LDA gives MnP-type platinum monogermanide (Pnma) a N(E) within ~0.2 eV of E_F of 0.252 states/eV per atom.

GFN1-xTB (tight binding) gives Ge5Si2C (P3m1) ((0001) in-plane biaxial strain of +1%) a N(E) within ~0.2 eV of E_F of 0.171 states/eV per atom, a strain energy of 2.399 meV atom⁻¹ and a direction-averaged in-plane stress σ_ip (positive for tension) of 1.726 GPa.

PBE+SOC gives NbWGe2Si2 (Cm) (+2% (001) biaxial strain, out-of-plane dimension fixed) a N(E) within ~0.2 eV of E_F of 0.277 states/eV per atom.

WC predicts that AgCu2Al (F-43m) (pressurized to 6 GPa) has a N(E) within ~0.2 eV of E_F of 0.254 states/eV per atom and an average electron speed at the Fermi level of 12.75 10⁵ m/s.

LDA predicts that MoCoNiSi6 (I4mm) (+3% (001) biaxial strain, out-of-plane dimension fixed) has a N(E) within ~0.2 eV of E_F of 0.385 states/eV per atom.

PBEsol predicts that a sheet of TaVSe2S2 (on the lattice of TaSnSe2S2) has a N(E) within ~0.2 eV of E_F of 0.644 states/eV per atom, a spin polarization near the Fermi level of 86.45 % and a maximum site-projected spin moment of 1.686 μ_B.

LDA gives Pd3GaBiS2 (R-3m) a N(E) within ~0.2 eV of E_F of 0.421 states/eV per atom.

PBE predicts that D022 VNi3 has a N(E) within ~0.2 eV of E_F of 0.654 states/eV per atom and an average electron speed at the Fermi level of 2.753 10⁵ m/s.

PBEsol predicts that LuRu5 (P6/mmm) has a N(E) within ~0.2 eV of E_F of 1.787 states/eV per atom and a maximum site-projected spin moment of 0.000 μ_B.

rev-vdW-DF2 gives SnMoSeTe3 (P3m1) a N(E) within ~0.2 eV of E_F of 0.363 states/eV per atom.

PBEsol gives MgAl2 (Fd-3m) a N(E) within ~0.2 eV of E_F of 0.363 states/eV per atom.

PBE gives CoAg (P2/m) a N(E) within ~0.2 eV of E_F of 1.035 states/eV per atom, a spin polarization near the Fermi level of -71.05 % and a maximum site-projected spin moment of 1.780 μ_B.

r2SCAN+rVV10 predicts that B2 CoTi has a N(E) within ~0.2 eV of E_F of 0.618 states/eV per atom, an average electron speed at the Fermi level of 4.121 10⁵ m/s and a maximum site-projected spin moment of 1.362 μ_B.

PBE predicts that WZrSSe3 (P3m1) (remark: doubtful) has a N(E) within ~0.2 eV of E_F of 0.183 states/eV per atom.

LDA gives WMoN2 (P-3m1) (+0.5% biaxial strain in the (0001) plane) a N(E) within ~0.2 eV of E_F of 0.416 states/eV per atom and an average electron speed at the Fermi level of 7.619 10⁵ m/s.

r²SCAN gives Sn2C3Si3 (P3m1) a N(E) within ~0.2 eV of E_F of 0.190 states/eV per atom.

vdW-DF-C09 predicts that W3Mn (R-3m) (at the lattice parameters of W3Re) has a N(E) within ~0.2 eV of E_F of 0.841 states/eV per atom, an average electron speed at the Fermi level of 4.226 10⁵ m/s, a spin polarization near the Fermi level of 43.58 % and a maximum site-projected spin moment of 1.654 μ_B.

PBEsol predicts that nickeline (nickel monoarsenide) has a N(E) within ~0.2 eV of E_F of 0.592 states/eV per atom and an average electron speed at the Fermi level of 5.228 10⁵ m/s.

PBEsol gives Ta2CSi (R-3m) a N(E) within ~0.2 eV of E_F of 0.649 states/eV per atom and an average electron speed at the Fermi level of 5.244 10⁵ m/s.

optB88-vdW gives Sc3PbC (Pm-3m) ((001) in-plane biaxial strain of +1.5%) a N(E) within ~0.2 eV of E_F of 0.548 states/eV per atom.

r2SCAN+rVV10 gives Al2B3N4P (R3m) a N(E) within ~0.2 eV of E_F of 0.056 states/eV per atom.

PBEsol predicts that L10 NiFe ((001) in-plane biaxial strain of +1%) has a N(E) within ~0.2 eV of E_F of 0.636 states/eV per atom, an average electron speed at the Fermi level of 4.563 10⁵ m/s, a spin polarization near the Fermi level of -39.11 %, a maximum site-projected spin moment of 2.564 μ_B, a strain energy of 1.893 meV atom⁻¹ and a direction-averaged in-plane stress σ_ip (positive for tension) of 2.835 GPa. Measurements on unstrained Fe0.5Ni0.5 (alloy, Fm-3m) find an ordered moment of 2.6 μB (for Fe, neutron diffraction and magnetometry).

PBEsol gives ordered Ta0.5Nb0.5N (P-6m2) (+5.4% shear, axes [1-100] and [0001]) a N(E) within ~0.2 eV of E_F of 0.201 states/eV per atom, an average electron speed at the Fermi level of 4.537 10⁵ m/s, a strain energy of 20.87 meV atom⁻¹ and a shear stress of 11.78 GPa.

WC gives CdSnPBi (R3m) (at the lattice parameters of CdSnPSb) (remark: doubtful) a N(E) within ~0.2 eV of E_F of 0.058 states/eV per atom.

PBE gives TiSi (Cmmm) a N(E) within ~0.2 eV of E_F of 0.602 states/eV per atom.

LDA gives AgGaSn (I4mm) ((001) in-plane biaxial strain of +1%) a N(E) within ~0.2 eV of E_F of 0.421 states/eV per atom.

rVV10 predicts that AlBNAs (P3m1) has a N(E) within ~0.2 eV of E_F of 0.147 states/eV per atom.

LDA (VWN) gives NiAs-type platinum monobismuthide a N(E) within ~0.2 eV of E_F of 0.506 states/eV per atom and an average electron speed at the Fermi level of 8.408 10⁵ m/s.

revTPSS predicts that NaLaFeTaO6 (F-43m) has a N(E) within ~0.2 eV of E_F of 0.380 states/eV per atom, a spin polarization near the Fermi level of -100 % and a maximum site-projected spin moment of 0.890 μ_B.

PBEsol predicts that HfTi2N3 (Immm) has a N(E) within ~0.2 eV of E_F of 0.399 states/eV per atom.

WC predicts that body-centered cubic elemental potassium has a N(E) within ~0.2 eV of E_F of 0.748 states/eV per atom and an average electron speed at the Fermi level of 8.186 10⁵ m/s.

optB88-vdW gives WNbS3Se (P3m1) a N(E) within ~0.2 eV of E_F of 0.468 states/eV per atom.